Simulation summary

With r2SCAN+U, we obtain for rhombohedral Re2CoBa4O12 [R-3m] an effective density of valence states at 300 K of 3.9e+20 per cm³, a distance to the next valence band of its spin of 0.10 eV and a distance to the valence top of the other spin of 0.47 eV.